monoclinic ordered Sn0.5Si0.5O2 (space group P21/c) by rigid-ion Morse (force field) → V/N 10.1 Å³/atom
Al2AsSb (space group P-4m2), (100) surface, 14.8 Å film by revTPSS → calculated band-gap energy 0.53 eV
triclinic ordered BiSbS0.5Te2.5 (space group P1), neutral V_Te (site 5 of 5), 30-atom cell, from the pure elements by GGA-PBE (remark: doubtful: it includes the strain energy of another functional's geometry) → defect formation energy 0.88 eV
C49 TiSi2 (space group Cmcm), (001) facet, 8.8 Å film by revPBE (remark: doubtful: it includes the strain energy of another functional's geometry) → E_surf 1.48 J m⁻²
cubic Au (space group Im-3m) by LDA → average DOS within approximately ±0.2 eV of the Fermi level 0.235 states/eV per atom, average Fermi velocity 16.63 10⁵ m/s
rhombohedral ordered GaSe0.5S0.5 (space group R3m), Sb_S, 1 in 7 by PBE+D3(BJ) → calculated largest eigenvalue gap in the neighborhood of the Fermi level 0.541 eV, calculated highest occupied to lowest unoccupied eigenvalue gap 0.000 eV
rhombohedral ordered Mg0.2Cd0.8Se0.6Te0.4 (space group R3m), (11-20) facet, 6.6 Å film by GGA-PBEsol → valence band maximum below the vacuum level 5.51 eV
hexagonal TaTe2 (space group P63/mmc), isolated sheet, 2 layers by LDA (VWN) → average DOS within approximately ±0.2 eV of the Fermi level 0.907 states/eV per atom
triclinic ordered Nb0.5Ta0.5VSe4 (space group P-1) by HSE → magnetic moment 0.34 μB per atom
cuprostibite (Cu2Sb), (001) facet, 12.3 Å film by LDA → average DOS within approximately ±0.2 eV of the Fermi level 0.407 states/eV per atom
rhombohedral CoPd (space group R-3m) by r²SCAN+rVV10 → magnetic moment 1.12 μB per atom; vs experiment: CoPd (Fm-3m): saturation moment per atom = 1.16 μB (extrapolated to 0 K and infinite field, magnetic induction)
monoclinic MnRuP2 (space group P21/m), (001) facet, 18.0 Å film by GGA-PBEsol (remark: doubtful) → mean distance to the closest neighbouring atom 2.269 angstrom, slab thickness d between the centres of the outermost atoms 17.25 angstrom, shortest interatomic distance 2.211 angstrom
Mg3Cd3Zn6Se8S4 (space group Cm) by GGA-PBE → me* 0.13 mₑ
tetragonal ScTaRuFe (space group P4mm) by SevenNet-l3i5 (machine-learned potential) → frequency of the lowest Γ-point optical mode (negative values denote imaginary frequencies) 104.3 cm⁻¹
tetragonal ordered Hf0.25Zr0.75O2 (space group P-4m2), Y_Zr (site 1 of 2), 16.7% Y by GGA-PBEsol (remark: doubtful) → total magnetization of the cell 0.003 μB, largest atomic spin magnetic moment 0.001 μB
zeta-Fe2N-type W2C, (001) facet, 10.4 Å film by r²SCAN+SOC → average DOS within approximately ±0.2 eV of the Fermi level 0.580 states/eV per atom
cubic GeSi2N4 (space group Fd-3m) by PET-OMAD-S (machine-learned potential) → ΔEf -0.89 eV/atom
cubic ordered Sn0.75Si0.25C (space group P-43m), neutral V_Si, 32-atom cell, from the pure elements by GGA-PBEsol → defect formation energy 8.35 eV
cubic AlN (space group F-43m), (110) facet, 18.6 Å film by MEAM (force field) → E_surf 1.80 J m⁻²
trigonal Ge3SSeTe (space group P3m1), (11-20) facet, 6.0 Å film by GGA-PBEsol (remark: doubtful: the cells may differ in a second way, such as a distortion that only some of them made, so their differences needn't come from the stated change) → E_surf 0.43 J m⁻²
Sb3GaSeS3Te2 (space group Cm), sheet, 1 layer by PBEsol+D3(BJ) → calculated band-gap energy 0.58 eV
monoclinic ordered Ba0.5Sr0.5Hf0.5Ti0.5O3 (space group Cm) by r²SCAN0 → calculated band-gap energy 4.98 eV
MgO (space group Fm-3m), neutral Mg vacancy, 54-atom cell, Mg-rich by r²SCAN → defect formation energy 9.22 eV
tetragonal GeO (space group P4/nmm), isolated sheet, 2 layers by HSE06@PBE → CBM depth below vacuum 3.21 eV